Calculated properties

Compound & Symmetry & Case & Functional & Remark & Result \\
\hline
tetragonal Ti2W2CN & I-4m2, tetragonal & - & HSE06 & doubtful: it includes the strain energy of another functional's geometry & enthalpy of formation -0.58 eV/atom \\
A15 Zr3Au & - & - & HSE06 & - & average DOS within approximately ±0.4 eV of the Fermi level 0.637 states/eV per atom \\
(110) tetragonal ordered W0.5Mo0.5Ge2 surface & P4/mmm, tetragonal & film thickness 11.7 Å & r2SCAN & - & average DOS within approximately ±0.2 eV of the Fermi level 0.579 states/eV per atom \\
orthorhombic Mo-Pt-Ni compound MoPt6Ni5 & Cmmm, orthorhombic & Ga incorporated on the Pt sublattice (GaPt) (next to 2 Mo, 6 Ni and 4 Pt), 1 in every 18 substituted & PBEsol & - & average DOS within approximately ±0.4 eV of the Fermi level 1.178 states/eV per atom; spin polarization P close to the Fermi level -15.01 %; largest on-site spin moment 0.411 Bohr magnetons \\
TaNbMo2 & Cmm2 & (010) surface, 4.6 Å film & HSE12 & - & calculated energy gap 0.00 eV \\
TiIr2RhAl4 & R-3m & - & HISS & not the ground state; doubtful: the run may have ended in a false, metastable or unconverged electronic or spin state & average DOS within approximately ±0.4 eV of the Fermi level 0.246 states/eV per atom; spin polarization P close to the Fermi level 53.42 %; largest on-site spin moment 1.151 Bohr magnetons \\
orthorhombic magnesium ruthenium hydride Mg2RuH4 & Cmcm, orthorhombic & Sr incorporated on the Mg sublattice (SrMg), 1 in every 16 substituted & LDA & doubtful: it includes the strain energy of another functional's geometry & energy of substitution 0.29 eV \\
monoclinic strontium chromium oxide Sr3Cr2O8 & C2, monoclinic & neutral Sr monovacancy (VSr) (10-fold site), 26-atom simulation cell & PBEsol & - & average DOS within approximately ±0.4 eV of the Fermi level 0.452 states/eV per atom; spin polarization P close to the Fermi level 54.35 %; M_tot per cell 1.998 Bohr magnetons; largest on-site spin moment 0.744 Bohr magnetons \\
orthorhombic Mg14Ge5O24 & Pbam, orthorhombic & - & r2SCAN+rVV10 & - & calculated max. energy gap near EF 4.446 eV; calculated E_gap (HOMO-LUMO) 4.446 eV \\
(001) monoclinic Ti-Fe-Pt compound Ti2Fe3Pt4 surface & C2/m, monoclinic & film thickness 7.7 Å & PBEsol+DMFT & - & calculated energy gap 0.00 eV \\
HfSe3 & P21/m & - & r2SCAN+D3(BJ) & - & volume per atom 23.6 Å3/atom \\
(311) L12 Ni3Ge surface & - & film thickness 6.4 Å & r2SCAN & - & average DOS within approximately ±0.2 eV of the Fermi level 1.065 states/eV per atom \\
(100) tetragonal Zr-Ni-Sn compound Zr2Ni2Sn surface & P42/mnm, tetragonal & film thickness 3.5 Å & r2SCAN+rVV10 & - & average DOS within approximately ±0.2 eV of the Fermi level 1.112 states/eV per atom \\
trigonal aluminum carbide Al2C & P-3m1, trigonal & Cd incorporated on the Al sublattice (CdAl), 1 in every 18 substituted & r2SCAN & - & unit-cell parameter a 3.106 angstrom; c-axis lattice parameter 4.511 angstrom; avg. dopant–NN distance (3 neighbors) 2.378 angstrom; relative change in volume per atom 2.538 % \\
tetragonal Cr-Al compound CrAl2 & I41/amd, tetragonal & - & HISS & - & calculated energy gap 0.00 eV \\
monoclinic lead cadmium sulfide PbCd3S4 & Cm, monoclinic & Cl incorporated on the S sublattice (ClS) (next to 3 Cd), 1 in every 16 substituted & HSE06 & - & calculated max. energy gap near EF 1.864 eV; calculated E_gap (HOMO-LUMO) 0.000 eV \\
red lead (Pb3O4) & - & Se incorporated on the O sublattice (SeO) (site 2 of 2), 1 in every 16 substituted & r2SCAN & - & c-axis lattice parameter 6.723 angstrom; avg. dopant–NN distance (3 neighbors) 2.722 angstrom; relative change in volume per atom 2.290 % \\
tetragonal Ba-In-Ga compound BaIn4Ga3 & P4/mmm, tetragonal & - & HSE12 & - & average DOS within approximately ±0.4 eV of the Fermi level 0.269 states/eV per atom \\
gallium mononitride & - & (110) thin film, thickness ≈ 8 Å & HSEsol & - & calculated energy gap 0.19 eV \\
(110) tetragonal Ti-Ta-W-Al compound TiTaWAl surface & P4mm, tetragonal & film thickness 4.6 Å & r2SCAN & - & average DOS within approximately ±0.2 eV of the Fermi level 1.073 states/eV per atom \\
monoclinic Ir-Cu-Au-Zn compound Ir4CuAuZn6 & C2/m, monoclinic & - & PBEsol & doubtful: it relaxed to a cell whose proportions differ from the given one's by over 8% & longitudinal acoustic velocity (polycrystalline average) 4.567 km/s; transverse sound velocity vt of the polycrystalline aggregate 2.297 km/s; Debye characteristic temperature from elastic data 321.9 K \\
tetragonal lanthanum platinum arsenide LaPtAs & I41md, tetragonal & - & r2SCAN & - & enthalpy of formation -1.45 eV/atom \\
TiTa4NbGe3 & R3 & - & PET-OMat-S (machine-learned potential) & doubtful: the cell is unstable against strain in DFT & c11 187.1 GPa; c12 105.9 GPa; c13 121.4 GPa; c33 233.2 GPa; c44 56.79 GPa \\
rhombohedral Bi2S2Se & R-3m, rhombohedral & - & MACE-MPA-0+D3(BJ) (machine-learned potential) & - & c44 15.48 GPa; Poisson's ratio from the Hill-averaged bulk and shear moduli 0.272 \\